First-principles data

With harmonic transition-state theory on optB88-vdW//rev-vdW-DF2, we obtain for the reaction Mo((CH3)3CN)2(N(CH3)2)2* + O* → Mo((CH3)3CN)2(CH3NCH2)(N(CH3)2)* + OH* on Mo(321) precovered with 7.8 O per nm² (1.67 nm² cell) (remark: the same calculation in rev-vdW-DF2 missed its lab check on clean surfaces' barriers; the layer rearranges into a higher form than its reference, and a lower one may exist; it may split as it lands; may be too fast, as any rise to the separated fragments isn't counted) a log10(k_f/s⁻¹) at 200 °C, per site at unit coverages of -6.6, a log10(k_f/s⁻¹) at 300 °C, per site at unit coverages of -3.2 and a log10(k_f/s⁻¹) at 400 °C, per site at unit coverages of -0.7. Calculations on the reaction RuCl2(CO)3* → RuCl2(CO)2* + CO* on Ru(0001) precovered with 3.9 CH3 per nm² (1.02 nm² cell) with harmonic transition-state theory on rev-vdW-DF2 (remark: this method missed its lab check on clean surfaces' barriers; it may split as it lands; may be too fast, as any rise to the separated fragments isn't counted) yield a 200 °C forward rate constant, log10(k/s⁻¹) of 9.7, a 300 °C forward rate constant, log10(k/s⁻¹) of 10.1 and a 400 °C forward rate constant, log10(k/s⁻¹) of 10.5.